Computed values

- amorphous ZnO-HfO₂-In₂O₃ (molar ratio 76:19.8:4.2): r2SCAN+rVV10 (remark: a learned potential made the glass; this method failed its lab check; its conductivities tend to be low) harmonic (Allen-Feldman) thermal conductivity at 100 K 0.434 W/(m K), harmonic (Allen-Feldman) thermal conductivity at 150 K 0.562 W/(m K), harmonic (Allen-Feldman) thermal conductivity at 200 K 0.650 W/(m K), harmonic (Allen-Feldman) thermal conductivity at 250 K 0.711 W/(m K), harmonic (Allen-Feldman) thermal conductivity at 400 K 0.804 W/(m K), harmonic (Allen-Feldman) thermal conductivity at 500 K 0.832 W/(m K)
- amorphous SiO₂-Al₂O₃-GeO₂ (molar ratio 62.8:16.3:20.9): r2SCAN+rVV10 (remark: a learned potential made the glass; this method failed its lab check; its conductivities tend to be low) harmonic (Allen-Feldman) thermal conductivity at 600 K 0.990 W/(m K)
- amorphous Sn76Mg19Ga5 oxide: r2SCAN+rVV10 (remark: a learned potential made the glass; this method failed its lab check; its conductivities tend to be low) harmonic (Allen-Feldman) thermal conductivity at 600 K 0.961 W/(m K)
- amorphous In₂O₃-ZnO (33.3 mol% In₂O₃, balance ZnO): r2SCAN+rVV10 (remark: a learned potential made the glass; this method failed its lab check; its conductivities tend to be low) harmonic (Allen-Feldman) thermal conductivity at 100 K 0.474 W/(m K), harmonic (Allen-Feldman) thermal conductivity at 150 K 0.609 W/(m K), harmonic (Allen-Feldman) thermal conductivity at 200 K 0.700 W/(m K), harmonic (Allen-Feldman) thermal conductivity at 250 K 0.761 W/(m K), harmonic (Allen-Feldman) thermal conductivity at 400 K 0.851 W/(m K), harmonic (Allen-Feldman) thermal conductivity at 500 K 0.877 W/(m K)
- amorphous TiO₂-Ta₂O₅-PbO-SiO₂ (molar ratio 64.4:13:13.6:9): r2SCAN+rVV10 (remark: a learned potential made the glass; this method failed its lab check; its conductivities tend to be low) harmonic (Allen-Feldman) thermal conductivity at 100 K 0.390 W/(m K), harmonic (Allen-Feldman) thermal conductivity at 150 K 0.561 W/(m K), harmonic (Allen-Feldman) thermal conductivity at 200 K 0.687 W/(m K), harmonic (Allen-Feldman) thermal conductivity at 250 K 0.779 W/(m K), harmonic (Allen-Feldman) thermal conductivity at 400 K 0.934 W/(m K), harmonic (Allen-Feldman) thermal conductivity at 500 K 0.984 W/(m K)
- amorphous Te₇₄Ge₂₀Se₆: r2SCAN+rVV10 (remark: a learned potential made the glass; this method failed its lab check; its conductivities tend to be low) harmonic (Allen-Feldman) thermal conductivity at 600 K 0.124 W/(m K)
- amorphous Ag₂₅Sb₂₅Te₅₀: r2SCAN+rVV10 (remark: a learned potential made the glass; this method failed its lab check; its conductivities tend to be low) harmonic (Allen-Feldman) thermal conductivity at 100 K 0.164 W/(m K), harmonic (Allen-Feldman) thermal conductivity at 150 K 0.171 W/(m K), harmonic (Allen-Feldman) thermal conductivity at 200 K 0.174 W/(m K), harmonic (Allen-Feldman) thermal conductivity at 250 K 0.175 W/(m K), harmonic (Allen-Feldman) thermal conductivity at 400 K 0.177 W/(m K), harmonic (Allen-Feldman) thermal conductivity at 500 K 0.177 W/(m K)
- amorphous Ge₅₀In₂₀Te₃₀: r2SCAN+rVV10 (remark: a learned potential made the glass; this method failed its lab check; its conductivities tend to be low) harmonic (Allen-Feldman) thermal conductivity at 100 K 0.182 W/(m K), harmonic (Allen-Feldman) thermal conductivity at 150 K 0.194 W/(m K), harmonic (Allen-Feldman) thermal conductivity at 200 K 0.198 W/(m K), harmonic (Allen-Feldman) thermal conductivity at 250 K 0.201 W/(m K), harmonic (Allen-Feldman) thermal conductivity at 400 K 0.203 W/(m K), harmonic (Allen-Feldman) thermal conductivity at 500 K 0.204 W/(m K)